DFT results

Within r²SCAN, Na2LiAgSe2 [Ibam, no. 72] is found to have a density-of-states mass of conduction electrons of 0.21 m_0, a 300 K effective density of conduction-band states NC of 2.5e+18 cm⁻³, a spacing of the two lowest CBs of 1.86 eV, an effective mass (holes) of 0.69 m_0, a m*_DOS,h of 0.78 m_0 and a valence band effective density of states Nv at 300 K of 1.7e+19 cm⁻³.
Within r²SCAN+U, Li3VCl6 [C2] is found to have a density-of-states mass of conduction electrons of 4.8 m_0, a 300 K effective density of conduction-band states NC of 2.6e+20 cm⁻³, a separation between the lowest conduction band and the next one of the same spin of 1.42 eV, a separation between the spin-up and spin-down conduction band minima of 1.24 eV, an effective mass (holes) of 4.8 m_0 and a m*_DOS,h of 3.4 m_0.
Within r²SCAN+rVV10, Rb2PbO2 [P-1, no. 2] is found to have a density-of-states mass of conduction electrons of 0.88 m_0, a 300 K effective density of conduction-band states NC of 2.1e+19 cm⁻³, a spacing of the two lowest CBs of 0.57 eV, an effective mass (holes) of 3.1 m_0, a m*_DOS,h of 3.5 m_0 and a valence band effective density of states Nv at 300 K of 1.7e+20 cm⁻³.
Within r²SCAN+rVV10, Rb2ZnSiTe4 [I-42m, no. 121] is found to have a density-of-states mass of conduction electrons of 0.37 m_0, a 300 K effective density of conduction-band states NC of 5.6e+18 cm⁻³, a spacing of the two lowest CBs of 2.10 eV, an effective mass (holes) of 0.79 m_0, a m*_DOS,h of 2.7 m_0 and a valence band effective density of states Nv at 300 K of 1.1e+20 cm⁻³.
Within r²SCAN+rVV10, C21H14N2O3 [P2_1, no. 4] is found to have a density-of-states mass of conduction electrons of 14 m_0, a 300 K effective density of conduction-band states NC of 1.2e+21 cm⁻³, a spacing of the two lowest CBs of 0.00 eV, an effective mass (holes) of 26 m_0, a m*_DOS,h of 13 m_0 and a valence band effective density of states Nv at 300 K of 1.2e+21 cm⁻³.
Within r²SCAN+rVV10, Ba8P5I [I-4, no. 82] is found to have a density-of-states mass of conduction electrons of 0.68 m_0, a 300 K effective density of conduction-band states NC of 1.4e+19 cm⁻³, a spacing of the two lowest CBs of 0.03 eV, an effective mass (holes) of 1.1 m_0, a m*_DOS,h of 1.1 m_0 and a valence band effective density of states Nv at 300 K of 2.9e+19 cm⁻³.
Na2CaThSe4 [P2/m, no. 10] was studied in r²SCAN+rVV10, where its density-of-states mass of conduction electrons equals 1.0 m_0, its 300 K effective density of conduction-band states NC equals 2.5e+19 cm⁻³, its spacing of the two lowest CBs equals 0.86 eV, its effective mass (holes) equals 1.7 m_0, its m*_DOS,h equals 4.2 m_0 and its valence band effective density of states Nv at 300 K equals 2.1e+20 cm⁻³.
Within r²SCAN, AgPtPS2 [Cmc2_1, no. 36] is found to have a density-of-states mass of conduction electrons of 0.55 m_0, a 300 K effective density of conduction-band states NC of 1e+19 cm⁻³, a spacing of the two lowest CBs of 0.30 eV, an effective mass (holes) of 0.55 m_0, a m*_DOS,h of 0.64 m_0 and a valence band effective density of states Nv at 300 K of 1.3e+19 cm⁻³.
Within r²SCAN+rVV10, Cs2Hg3Cl8 [C2/m] is found to have a density-of-states mass of conduction electrons of 0.71 m_0, a 300 K effective density of conduction-band states NC of 1.5e+19 cm⁻³, a spacing of the two lowest CBs of 0.65 eV, an effective mass (holes) of 3.6 m_0, a m*_DOS,h of 8.1 m_0 and a valence band effective density of states Nv at 300 K of 5.7e+20 cm⁻³.
BaLaAuTe3 [Cmcm, no. 63] was studied in r²SCAN+rVV10, where its density-of-states mass of conduction electrons equals 1.1 m_0, its 300 K effective density of conduction-band states NC equals 3e+19 cm⁻³, its spacing of the two lowest CBs equals 0.07 eV, its effective mass (holes) equals 0.47 m_0, its m*_DOS,h equals 0.53 m_0 and its valence band effective density of states Nv at 300 K equals 9.8e+18 cm⁻³.
Within r²SCAN+rVV10, CsRb4CuSb2 [R-3m, no. 166] is found to have a density-of-states mass of conduction electrons of 0.22 m_0, a 300 K effective density of conduction-band states NC of 2.6e+18 cm⁻³, a spacing of the two lowest CBs of 1.03 eV, an effective mass (holes) of 1.3 m_0, a m*_DOS,h of 4.4 m_0 and a valence band effective density of states Nv at 300 K of 2.4e+20 cm⁻³.
Within r²SCAN+rVV10, Na2AgPaSe4 [P2/m, no. 10] is found to have a density-of-states mass of conduction electrons of 10 m_0, a 300 K effective density of conduction-band states NC of 8.1e+20 cm⁻³, a spacing of the two lowest CBs of 0.07 eV, an effective mass (holes) of 0.82 m_0, a m*_DOS,h of 1.9 m_0 and a valence band effective density of states Nv at 300 K of 6.4e+19 cm⁻³.
Within r²SCAN, TlPuTeO6 [C2/m] is found to have a density-of-states mass of conduction electrons of 5.1 m_0, a 300 K effective density of conduction-band states NC of 2.9e+20 cm⁻³, a separation between the lowest conduction band and the next one of the same spin of 0.27 eV, an effective mass (holes) of 3.8 m_0, a m*_DOS,h of 4.6 m_0 and a valence band effective density of states Nv at 300 K of 2.4e+20 cm⁻³.
SrMnF4 [I4/mcm, no. 140] was studied in r²SCAN+U, where its density-of-states mass of conduction electrons equals 0.60 m_0, its 300 K effective density of conduction-band states NC equals 1.2e+19 cm⁻³, its separation between the lowest conduction band and the next one of the same spin equals 1.26 eV, its effective mass (holes) equals 9.9 m_0, its m*_DOS,h equals 11 m_0 and its valence band effective density of states Nv at 300 K equals 8.7e+20 cm⁻³.
Within r²SCAN+U, Sr2MnTeO6 [P21/c] is found to have a density-of-states mass of conduction electrons of 0.46 m_0, a 300 K effective density of conduction-band states NC of 7.8e+18 cm⁻³, a separation between the lowest conduction band and the next one of the same spin of 1.47 eV, an effective mass (holes) of 1.0 m_0, a m*_DOS,h of 2.3 m_0 and a valence band effective density of states Nv at 300 K of 9e+19 cm⁻³.
La2SnSe4 [C2/m, no. 12] was studied in r²SCAN+rVV10, where its density-of-states mass of conduction electrons equals 1.3 m_0, its 300 K effective density of conduction-band states NC equals 3.8e+19 cm⁻³, its spacing of the two lowest CBs equals 0.53 eV, its effective mass (holes) equals 0.72 m_0, its m*_DOS,h equals 1.3 m_0 and its valence band effective density of states Nv at 300 K equals 3.6e+19 cm⁻³.
Within r²SCAN+rVV10, C12H20Ca2CuN6O22 [P-1, no. 2] is found to have a density-of-states mass of conduction electrons of 13 m_0, a 300 K effective density of conduction-band states NC of 1.2e+21 cm⁻³, a separation between the lowest conduction band and the next one of the same spin of 0.50 eV, a separation between the spin-up and spin-down conduction band minima of 0.48 eV, an effective mass (holes) of 47 m_0 and a m*_DOS,h of 11 m_0.
KTlTeO3 [P-3, no. 147] was studied in r²SCAN, where its density-of-states mass of conduction electrons equals 1.5 m_0, its 300 K effective density of conduction-band states NC equals 4.6e+19 cm⁻³, its spacing of the two lowest CBs equals 0.63 eV, its effective mass (holes) equals 1.5 m_0, its m*_DOS,h equals 2.8 m_0 and its valence band effective density of states Nv at 300 K equals 1.2e+20 cm⁻³.
MnF3·3H2O [P2_1/c, no. 14] was studied in r²SCAN+U+rVV10, where its density-of-states mass of conduction electrons equals 22 m_0, its 300 K effective density of conduction-band states NC equals 2.6e+21 cm⁻³, its separation between the lowest conduction band and the next one of the same spin equals 0.00 eV, its separation between the spin-up and spin-down conduction band minima equals 1.90 eV, its effective mass (holes) equals 37 m_0 and its m*_DOS,h equals 12 m_0.
Within r²SCAN+rVV10, Na2PaU2Se6 [C2/m] is found to have a density-of-states mass of conduction electrons of 0.71 m_0, a 300 K effective density of conduction-band states NC of 1.5e+19 cm⁻³, a separation between the lowest conduction band and the next one of the same spin of 0.21 eV, a separation between the spin-up and spin-down conduction band minima of 0.50 eV, an effective mass (holes) of 6.5 m_0 and a m*_DOS,h of 11 m_0.
Within r²SCAN+rVV10, Ba2Mn2Bi2O [P6_3/mmc, no. 194] is found to have a density-of-states mass of conduction electrons of 0.97 m_0, a 300 K effective density of conduction-band states NC of 2.4e+19 cm⁻³, a separation between the lowest conduction band and the next one of the same spin of 0.00 eV, an effective mass (holes) of 0.68 m_0, a m*_DOS,h of 1.4 m_0 and a valence band effective density of states Nv at 300 K of 4e+19 cm⁻³.
Within r²SCAN+rVV10, KSmSeS [R3m, no. 160] is found to have a density-of-states mass of conduction electrons of 1.4 m_0, a 300 K effective density of conduction-band states NC of 4e+19 cm⁻³, a spacing of the two lowest CBs of 2.39 eV, an effective mass (holes) of 0.81 m_0, a m*_DOS,h of 1.6 m_0 and a valence band effective density of states Nv at 300 K of 4.9e+19 cm⁻³.
Within r²SCAN+rVV10, SrPb2Br6 [C2/m, no. 12] is found to have a density-of-states mass of conduction electrons of 0.69 m_0, a 300 K effective density of conduction-band states NC of 1.4e+19 cm⁻³, a spacing of the two lowest CBs of 0.71 eV, an effective mass (holes) of 2.8 m_0, a m*_DOS,h of 5.1 m_0 and a valence band effective density of states Nv at 300 K of 2.9e+20 cm⁻³.
C10H6CuN4NiS4 [P4_2/mmc, no. 131] was studied in r²SCAN+rVV10, where its density-of-states mass of conduction electrons equals 6.5 m_0, its 300 K effective density of conduction-band states NC equals 4.2e+20 cm⁻³, its separation between the lowest conduction band and the next one of the same spin equals 0.00 eV, its effective mass (holes) equals 1.3 m_0, its m*_DOS,h equals 1.4 m_0 and its valence band effective density of states Nv at 300 K equals 4.2e+19 cm⁻³.
BaCa2(PO4)2 [R-3, no. 148] was studied in r²SCAN, where its density-of-states mass of conduction electrons equals 6.1 m_0, its 300 K effective density of conduction-band states NC equals 3.8e+20 cm⁻³, its spacing of the two lowest CBs equals 0.00 eV, its effective mass (holes) equals 6.3 m_0, its m*_DOS,h equals 14 m_0 and its valence band effective density of states Nv at 300 K equals 1.3e+21 cm⁻³.
C12H7BrCl2O3S [P-1, no. 2] was studied in r²SCAN+rVV10, where its density-of-states mass of conduction electrons equals 6.7 m_0, its 300 K effective density of conduction-band states NC equals 4.3e+20 cm⁻³, its spacing of the two lowest CBs equals 0.03 eV, its effective mass (holes) equals 4.9 m_0, its m*_DOS,h equals 7.3 m_0 and its valence band effective density of states Nv at 300 K equals 4.9e+20 cm⁻³.
Within r²SCAN+U, Na2RaU2O7 [I4/mmm, no. 139] is found to have a density-of-states mass of conduction electrons of 13 m_0, a 300 K effective density of conduction-band states NC of 1.2e+21 cm⁻³, a separation between the lowest conduction band and the next one of the same spin of 0.00 eV, a m*_DOS,h of 38 m_0, a valence band effective density of states Nv at 300 K of 5.8e+21 cm⁻³ and a splitting between the top valence band and the next same-spin band of 0.00 eV.
Within r²SCAN+rVV10, Rb2SrYbAs2 [P-4m2, no. 115] is found to have a density-of-states mass of conduction electrons of 0.69 m_0, a 300 K effective density of conduction-band states NC of 1.4e+19 cm⁻³, a spacing of the two lowest CBs of 0.74 eV and an energy offset between the first and second valence bands of 0.00 eV.
NaGaH3 [P2_1/c, no. 14] was studied in r²SCAN, where its density-of-states mass of conduction electrons equals 1.9 m_0, its 300 K effective density of conduction-band states NC equals 6.5e+19 cm⁻³, its spacing of the two lowest CBs equals 0.00 eV, its effective mass (holes) equals 1.2 m_0, its m*_DOS,h equals 2.0 m_0 and its valence band effective density of states Nv at 300 K equals 6.9e+19 cm⁻³.
KGdTe4 [P4/nbm, no. 125] was studied in r²SCAN+rVV10, where its density-of-states mass of conduction electrons equals 2.6 m_0, its 300 K effective density of conduction-band states NC equals 1e+20 cm⁻³, its separation between the lowest conduction band and the next one of the same spin equals 0.00 eV, its effective mass (holes) equals 0.46 m_0, its m*_DOS,h equals 0.93 m_0 and its valence band effective density of states Nv at 300 K equals 2.3e+19 cm⁻³.
Within r²SCAN+rVV10, Na3GaAs2 [Ibam, no. 72] is found to have a density-of-states mass of conduction electrons of 0.91 m_0, a 300 K effective density of conduction-band states NC of 2.2e+19 cm⁻³, a spacing of the two lowest CBs of 0.59 eV, an effective mass (holes) of 1.2 m_0, a m*_DOS,h of 2.8 m_0 and a valence band effective density of states Nv at 300 K of 1.2e+20 cm⁻³.
C2H9CoNO7P2 [P-1, no. 2] was studied in r²SCAN+U+rVV10, where its density-of-states mass of conduction electrons equals 25 m_0, its 300 K effective density of conduction-band states NC equals 3.2e+21 cm⁻³, its separation between the lowest conduction band and the next one of the same spin equals 0.02 eV, its m*_DOS,h equals 18 m_0, its valence band effective density of states Nv at 300 K equals 1.9e+21 cm⁻³ and its splitting between the top valence band and the next same-spin band equals 0.12 eV.